Calculated properties

DFT (LDA) run on CdZnSn4O10 in Amm2, +2% biaxial strain in the (010) plane finished: strain energy Es = 7.837 meV per atom, direction-averaged in-plane stress σip (positive for tension) = 4.654 GPa
DFT-PBEsol run on Li2BiNbO6 in Amm2, -3% uniaxial strain along [010] finished: strain energy Es = 3.584 meV per atom, applied uniaxial stress (σ > 0 for tension) = -2.593 GPa
rev-vdW-DF2 run on Ge2SbGaTe5 in P3m1, +2% biaxial strain in the (0001) plane, other dimensions held finished: strain energy Es = 6.134 meV per atom, direction-averaged in-plane stress σip (positive for tension) = 1.783 GPa
GFN1-xTB (tight binding) run on In2Ga2AlN5 in Imm2, +2% biaxial strain in the (001) plane, other dimensions held finished: strain energy Es = 6.978 meV per atom, direction-averaged in-plane stress σip (positive for tension) = 3.743 GPa
GFN1-xTB (tight binding) run on tungsten diselenide, atomically thin sheet, +1.2% biaxial strain in its plane finished: strain energy Es = 3.725 meV per atom, avg. in-plane σ2D (tension > 0) = 1.492 N/m
PET-MAD-S 1.6 (machine-learned potential) run on Ni3AgIn6 in P3m1, -3.6% biaxial strain in the (11-20) plane finished: strain energy Es = 27.22 meV per atom, direction-averaged in-plane stress σip (positive for tension) = -7.053 GPa
PET-OMat-S (machine-learned potential) run on CsFe2SiAs in I4mm, +1.5% biaxial strain in the (001) plane (remark: doubtful: it relaxed to a cell whose proportions differ from the given one's by over 8%) finished: strain energy Es = 0.426 meV per atom, direction-averaged in-plane stress σip (positive for tension) = 0.208 GPa
DFT-PBEsol run on ThTc2Si2 in I4/mmm, +1.6% biaxial strain in the (001) plane (remark: doubtful) finished: strain energy Es = 2.843 meV per atom
PET-MAD-S 1.6+D3(BJ) (machine-learned potential) run on 33R-silicon carbide, +0.5% uniaxial strain along [1-100] finished: strain energy Es = 0.356 meV per atom, applied uniaxial stress (σ > 0 for tension) = 2.188 GPa
PET-OMAD-S (machine-learned potential) run on α-germanium(IV) nitride, -0.8% biaxial strain in the (0001) plane finished: strain energy Es = 1.705 meV per atom, direction-averaged in-plane stress σip (positive for tension) = -2.755 GPa
DFT-PBEsol run on hcp Cu in P63/mmc, +3% biaxial strain in the (11-20) plane, other dimensions held (remark: doubtful) finished: strain energy Es = 16.37 meV per atom, direction-averaged in-plane stress σip (positive for tension) = 9.470 GPa
MACE-MPA-0 (machine-learned potential) run on SnCuO2, atomically thin sheet, +2.4% uniaxial strain in its plane, at right angles to a shortest lattice vector finished: strain energy Es = 2.263 meV per atom, uniaxial stress (tension positive) = 0.802 N/m
MEAM (force field) run on Pt3Fe in P4/mmm, +0.8% uniaxial strain along [100] finished: strain energy Es = 0.389 meV per atom, applied uniaxial stress (σ > 0 for tension) = 1.110 GPa
PET-OMat-S (machine-learned potential) run on Al2AsSb in C222, -1.5% uniaxial strain along [100] finished: strain energy Es = 1.155 meV per atom, applied uniaxial stress (σ > 0 for tension) = -0.903 GPa
DFT-r2SCAN run on magnesium orthogermanate in P-3m1, +1.6% uniaxial strain along [11-20] finished: strain energy Es = 1.151 meV per atom, applied uniaxial stress (σ > 0 for tension) = 2.274 GPa
DFT-PBE run on indium monoselenide, atomically thin sheet, -0.5% biaxial strain in its plane finished: strain energy Es = 0.618 meV per atom, avg. in-plane σ2D (tension > 0) = -0.331 N/m
PBE+D3(BJ) run on SnSSe in P63mc, -0.75% biaxial strain in the (0001) plane finished: strain energy Es = 1.188 meV per atom, direction-averaged in-plane stress σip (positive for tension) = -1.031 GPa
PW91 run on NaCl-type barium sulphide, -1% uniaxial strain along [110] finished: strain energy Es = 0.598 meV per atom, applied uniaxial stress (σ > 0 for tension) = -0.554 GPa
PET-OMAD-S (machine-learned potential) run on LiFe2ZnAs2 in Pmma, +2% biaxial strain in the (001) plane finished: strain energy Es = 5.945 meV per atom, direction-averaged in-plane stress σip (positive for tension) = 3.374 GPa
DFT-PBEsol run on Mo2S3Se, atomically thin sheet, +1.5% uniaxial strain along a shortest lattice vector, other dimensions held finished: strain energy Es = 2.394 meV per atom, uniaxial stress (tension positive) = 1.908 N/m
EAM (force field) run on CoNi3Al4 in R-3m, -1.5% biaxial strain in the (0001) plane finished: strain energy Es = 6.052 meV per atom, direction-averaged in-plane stress σip (positive for tension) = -5.720 GPa
MACE-MPA-0 (machine-learned potential) run on SiGe in P-6m2, -1.5% biaxial strain in the (10-10) plane finished: strain energy Es = 5.283 meV per atom, direction-averaged in-plane stress σip (positive for tension) = -2.631 GPa
DFT-PBEsol run on Ba3Al2TiO8 in Cm, +1% biaxial strain in the (001) plane finished: strain energy Es = 1.207 meV per atom, direction-averaged in-plane stress σip (positive for tension) = 1.437 GPa
PET-MAD-S 1.6 (machine-learned potential) run on AuCuSn2 in P-3m1, +1.5% uniaxial strain along [1-100] finished: strain energy Es = 0.743 meV per atom, applied uniaxial stress (σ > 0 for tension) = 0.789 GPa
PET-OMat-S (machine-learned potential) run on Ni6GaAl in P4/mmm, +3% biaxial strain in the (001) plane, other dimensions held finished: strain energy Es = 22.89 meV per atom, direction-averaged in-plane stress σip (positive for tension) = 10.08 GPa
DFT-PBEsol run on gamma-cuprous bromide in F-43m, -0.8% uniaxial strain along [110] finished: strain energy Es = 0.177 meV per atom, applied uniaxial stress (σ > 0 for tension) = -0.295 GPa
rigid-ion Morse (force field) run on Sr2TiSnO6 in I4/m, -0.8% uniaxial strain along [001] (remark: doubtful) finished: strain energy Es = 0.526 meV per atom, applied uniaxial stress (σ > 0 for tension) = -1.665 GPa
PET-OMAD-S (machine-learned potential) run on Sc2Y2AlN5 in R3m, +1.5% biaxial strain in the (0001) plane finished: strain energy Es = 6.824 meV per atom, direction-averaged in-plane stress σip (positive for tension) = 6.051 GPa
PET-OMat-S (machine-learned potential) run on Re2MoO9 in P4/mmm, +1.5% biaxial strain in the (110) plane finished: strain energy Es = 7.729 meV per atom, direction-averaged in-plane stress σip (positive for tension) = 5.746 GPa
SevenNet-l3i5 (machine-learned potential) run on Y2C2IBr, sheet, -3% uniaxial strain in its plane, at right angles to a shortest lattice vector finished: strain energy Es = 2.670 meV per atom, uniaxial stress (tension positive) = -1.246 N/m
PET-OMAD-S (machine-learned potential) run on beta′-AgZn in Pm-3m, -0.5% uniaxial strain along [111] finished: strain energy Es = 0.192 meV per atom, applied uniaxial stress (σ > 0 for tension) = -0.817 GPa
PET-OMAD-S (machine-learned potential) run on NbMoN2 in P63/mmc, -3% biaxial strain in the (0001) plane finished: strain energy Es = 40.04 meV per atom, direction-averaged in-plane stress σip (positive for tension) = -22.63 GPa